First-principles data

Li3ErSb2 in P-3m1, No. 164; r²SCAN; mean Bader basin volume (Li): 3.8 Å³; mean Bader basin volume (Er): 17.9 Å³; mean Bader basin volume (Sb): 48.2 Å³